At the r2SCAN+D3(BJ) level, NTe2O (P-1) shows an energy of formation of 0.15 eV/atom.
At the DFT-PBEsol level, LiLu2TaO6 (P21/c, no. 14) shows an energy of formation of -3.17 eV/atom.